Simulation summary

## Ca2Cu3O4Cl2 (space group I4/mmm)
r2SCAN results
net magnetization: 0.00 μB/atom

## Si<sub>3</sub>(NH<sub>3</sub>)Cl<sub>11</sub>N (space group R3, #146)
r2SCAN+D4 results
average volume per atom: 28.2 Å^3/atom

## CaZn2P2 (space group P-3m1)
PBE results
net magnetization: 0.00 μB/atom

## double perovskite Sr<sub>2</sub>ScTaO<sub>6</sub> (space group P2<sub>1</sub>/c, #14)
PBE results
ρ<sub>calc</sub>: 6.17 g/cm^3
energy relative to the most stable decomposition products: -57 meV/atom
cohesive energy of the solid: 6.62 eV/atom

## CaV<sub>3</sub>Sb<sub>4</sub> (space group Fmmm, #69)
r2SCAN+rVV10 results
net magnetization: 0.21 μB/atom

## Rb<sub>2</sub>MgHfO<sub>4</sub> (space group P2/m, #10)
HSE06 results
calculated min. direct gap: 4.81 eV

## Ca2TiGeO6 (space group P4/m)
HSE06 results
calculated electronic band gap: 4.15 eV

## NaNiF3 (space group Pm-3m)
r2SCAN+U results
maximum on-site magnetic moment: 1.72 μB
J<sub>s</sub>: 0.00 T
energy of the lowest non-ferromagnetic order relative to the ferromagnetic state: -84 meV per magnetic atom
experiment: NaNiF3 (orthorhombic, Pnma): ordered moment = 2 μB (for Ni, 4.2 K); NaNiF3 (phase not stated): saturation moment per atom = 0.0118 μB (in a saturating field, 77 K, weak ferromagnetic moment of canted antiferromagnet)

## Ta3Ni6C2 (space group I4/mmm)
r2SCAN results
ρ<sub>calc</sub>: 11.96 g/cm^3
energy relative to the most stable decomposition products: 126 meV/atom
cohesive energy of the solid: 6.36 eV/atom
total DOS at the Fermi energy: 0.62 per eV per atom

## Li<sub>7</sub>N<sub>2</sub>Cl (space group P-3m1, #164)
r2SCANh results
calculated min. direct gap: 2.78 eV
ρ<sub>calc</sub>: 1.75 g/cm^3
energy relative to the most stable decomposition products: 102 meV/atom

## BiAu<sub>3</sub>S<sub>3</sub> (space group R3c, #161)
r2SCAN+D4 results
average volume per atom: 22.7 Å^3/atom

## CsLu2S2I3 (space group C2/m)
PBE results
enthalpy of formation: -1.68 eV/atom